Compound	Space group	Case	Method	Remark	Work function φ [eV]
ZrSnTe4	P2/m	nanosheet, number of layers: 1	PBE+D3(BJ)	-	5.1
beta-tin nitride(0001) slab	-	d_slab = 5.2 Å	DFT-PBE	-	5.5
magnesium iodide	-	Li at the Mg position (Li_Mg) in a sheet, substitution level 1/12	DFT-r2SCAN	-	6.7
tetragonal cesium superoxide(001) slab	-	d_slab = 10.7 Å	DFT-PBEsol	-	4.2
ReSTe(001) slab	F-43m	d_slab = 5.0 Å	DFT-r2SCAN	-	4.9
BaNi2P2(100) slab	I4/mmm	d_slab = 7.9 Å	DFT-PBE	-	3.8
ThPb(11-20) slab	R-3m	d_slab = 3.5 Å	DFT-r2SCAN	-	3.3
Mn2FeGe(100) slab	Ama2	d_slab = 8.3 Å	rVV10	-	4.8
B2 YCu(110) slab	-	d_slab = 7.3 Å	DFT-PBE	-	3.2
MnZnO2(11-20) slab	P-6m2	d_slab = 3.6 Å	DFT-PBEsol	not the ground state	3.5
Nb4CoSi(101) slab	P4/mcc	d_slab = 3.9 Å	DFT-PBEsol	-	4.2
CoPdNi	-	(11-20)-oriented slab, ≈8 Å thick, Pd → Pt substitution at the outermost Pd sites	PW91	-	4.5